Simulation summary

* AlBN<sub>2</sub> (Pmn2<sub>1</sub>, no. 31): DFT (PBE) average high-frequency dielectric constant 4.794
* Zn2SnGeO6 (C2/m): DFT (PBEsol) average high-frequency dielectric constant 4.422, n<sub>avg</sub> (long-wavelength limit, mean over directions) 2.103
* SnSi<sub>5</sub>C<sub>6</sub> (Cm, no. 8): DFT (PBEsol) average high-frequency dielectric constant 7.598, n<sub>avg</sub> (long-wavelength limit, mean over directions) 2.756
* HfZrTiSiO8 (Imm2): DFT (PBEsol) average high-frequency dielectric constant 5.393, n<sub>avg</sub> (long-wavelength limit, mean over directions) 2.322
* ordered Zr<sub>0.5</sub>Ti<sub>0.5</sub>O<sub>2</sub> (I-4m2, no. 119): DFT (PBEsol) average high-frequency dielectric constant 5.576, n<sub>avg</sub> (long-wavelength limit, mean over directions) 2.361, birefringence (n<sub>e</sub> − n<sub>o</sub>) -0.152; vs experimental value: Zr0.5Ti0.5O2 (Pbcn): refractive index = 2.2 (film, at 500 nm)
* geikielite (MgTiO3) (R-3): DFT (PBEsol) average high-frequency dielectric constant 4.743, n<sub>avg</sub> (long-wavelength limit, mean over directions) 2.178, birefringence (n<sub>e</sub> − n<sub>o</sub>) -0.301; vs experimental value: refractive index = 2.19 (geikielite (hexagonal), mean index)
* tetragonal PbTiO<sub>3</sub>: DFT (r2SCAN) average high-frequency dielectric constant 5.942, n<sub>avg</sub> (long-wavelength limit, mean over directions) 2.438; vs experimental value: electronic permittivity = 6.25, refractive index = 2.668 (ceramic, at 633 nm)
* SrCaGaTaO<sub>6</sub> (I-4, no. 82): DFT (PBEsol) average high-frequency dielectric constant 4.574, n<sub>avg</sub> (long-wavelength limit, mean over directions) 2.139, birefringence (n<sub>e</sub> − n<sub>o</sub>) 0.028